## gamma-Si3N4
rSCAN results
remark: doubtful: it includes the strain energy of another functional's geometry
E − E(P31c): 162.2 meV per atom

## trigonal InBSb2 (P3m1, No. 156)
PBEsol results
formation energy per atom: 0.45 eV/atom

## tetragonal Cr6RuCoN2 (P4/mmm, No. 123)
RPBE results
magnetization M: 0.16 Bohr magnetons per atom

## MgCd3S4 (R3m), +0.8% uniaxial strain along [0001]
PBEsol results
remark: doubtful: the differences between the cells may be largely numerical noise or rounding
reciprocal of the direction-averaged inverse hole effective mass: 0.372 mₑ

## monoclinic Sn2Ge3SeTe4 (Cm, No. 8)
HSE06@PBE results
computed minimum vertical band gap: 0.517 eV

## fluorite-type PtSn2 (Fm-3m)
PBEsol results
remark: without LO-TO splitting
highest phonon wavenumber at q = 0 (without LO–TO splitting): 144 cm-1

## rhombohedral NaLiNb2O6 (R3, No. 146), +1.5% biaxial strain in the (0001) plane, other dimensions held
PBE results
mean nearest-neighbour distance: 1.964 Å
min. Li–1NN distance: 2.159 Å
maximum distance from Li to its first-shell neighbors: 2.386 Å

## CdZn3SO3 (Pm), -0.75% biaxial strain in the (001) plane
HSE06@PBE results
computed bandgap: 1.46 eV

## rhombohedral BaSrNBr (R3m, No. 160), +2.4% uniaxial strain along [0001], other dimensions held
HSE06@PBE results
computed minimum vertical band gap: 2.699 eV

## orthorhombic Hf2TiN3 (Immm, No. 71), +1.6% biaxial strain in the (001) plane
PBE results
maximum distance from Hf to its first-shell neighbors: 2.263 Å
strain along the (001) plane normal: -1.070 %

## monoclinic ordered Ge1.5Si1.5N4 (Cc, No. 9), -1% biaxial strain in the (100) plane
r²SCAN+D3(BJ)-ATM results
computed bandgap: 3.64 eV

## HfNb3N4 (Imm2), +3% biaxial strain in the (100) plane, other dimensions held
PBE results
average DOS within approximately ±0.2 eV of the Fermi level: 0.373 states/eV per atom
total energy per atom referenced to zero strain: 41.67 meV per atom
average of the two in-plane principal stresses (tension taken as positive): 18.82 GPa

## trigonal ZrTaCN (P3m1, No. 156), -1.5% biaxial strain in the (0001) plane, other dimensions held
PBE results
mean nearest-neighbour distance: 2.222 Å
min. Zr–1NN distance: 2.266 Å
maximum distance from Zr to its first-shell neighbors: 2.308 Å

## monoclinic Ta2O5 (C2/m, No. 12), -1.5% biaxial strain in the (001) plane, other dimensions held
LDA results
effective mass of electrons: 0.42 mₑ

## monoclinic LaTaO4 (P2/c, No. 13)
PBE results
formation energy per atom: -3.27 eV/atom

## hexagonal Sc2BiAlO6 (P-6m2, No. 187)
PW91 results
remark: doubtful: it includes the strain energy of another functional's geometry
formation energy per atom: -2.57 eV/atom